Simulation summary

We ran HSE06 hybrid DFT on KNaYScS4 in P2/m, No. 10 and found that its calculated smallest direct gap is 3.014 eV.